a V_Si defect in the near-interface region of SiO₂-on-Si₀.₇₅Ge₀.₂₅(110) with Si₀.₇₅Ge₀.₂₅ pseudomorphically strained to Si (0.8 Å inside Si₀.₇₅Ge₀.₂₅ measured from interface 2, 1 O + 3 Si first neighbours, Fermi energy at the top of the Si₀.₇₅Ge₀.₂₅ valence band, μ_Si referenced to Si) was studied in HSE (remark: one site in one model; includes a wider rearrangement of the stack; not checked against measurements), where its defect formation energy in charge state -1 equals 3.20 eV.
BH₂ on acac-precovered Rh(211) (1.7 acac/nm²) (1.78 nm² cell, acac: acetylacetonate) was studied in rev-vdW-DF2 (remark: this method missed its lab check on clean surfaces; an adsorbed state may be short-lived), where its formation energy relative to BH₃(g) and H₂(g) equals -2.54 eV.
Within RPBE//rev-vdW-DF2, CH₂N(CH)CH₂CH₂N adsorbed on the Co/Si termination of CoSi₂(110) (remark: the same calculation in rev-vdW-DF2 missed its lab check) is found to have a ΔEf (vs. CH₄(g), NH₃(g), H₂(g)) of 5.94 eV.
Within rev-vdW-DF2, Al adatom on the Ru(0001) surface with an initial Al areal density of 13.2 nm⁻² (simulation cell of 1.59 nm² in the surface plane) (remark: this method missed its lab check on clean surfaces; the surface itself rearranges; the search may have missed a lower arrangement of the layer) is found to have a formation energy referenced to solid Al of -0.64 eV.
Within HSE, an O vacancy near the interface in ZrO₂/SiO₂/Si(001) (1.8 Å into the amorphous ZrO2 from interface 3, the second interface of SiO2 with ZrO2, at a site bonded to 3 Zr, Fermi level at the VBM of Si, against O2 molecules) (remark: one site in one model; not checked against measurements) is found to have a defect formation energy in charge state +1 of 5.24 eV and a defect formation energy in charge state 0 of 6.53 eV.
Within HSE, one N atom replacing one O atom in amorphous In-Ga oxide (In:Ga atomic ratio 1:5) (O site originally coordinated by three Ga at 1.84, 1.85 and 2.14 Å, Fermi level at the CBM, relative to ½N₂ and ½O₂) (remark: a learned potential made the glass; not checked against measurements, and a related check on crystals missed; one site in one model) is found to have a formation energy in charge state +1 of 5.42 eV and a formation energy in charge state -1 of 3.72 eV.
Cu(cyclo[CH2CH2CHCHCH2CHCHCH])(hfac) adsorbed on Al/Cu-terminated θ-CuAl2(101) (hfac: hexafluoroacetylacetonate) was studied in RPBE//rev-vdW-DF2 (remark: the same calculation in rev-vdW-DF2 missed its lab check; a bond is so stretched that an adsorbate may be little more than its pieces), where its formation energy w.r.t. Cu(s) + CH₄(g) + H₂O(g) + HF(g) + H₂(g) equals 21.27 eV.
Within r²SCAN, interstitial oxygen near the interface between HfO₂ and Si(001) (0.6 Å into the Si from interface 2, the lower (001) face of Si against HfO2, bonded to 2 Si at charge +2, bonded to 2 Si at charge 0, Fermi level at the VBM of Si, against O2 molecules) (remark: one site in one model; not checked against measurements) is found to have a defect formation energy in charge state +2 of -4.29 eV, a defect formation energy in charge state +1 of -3.55 eV and a defect formation energy in charge state 0 of -4.06 eV.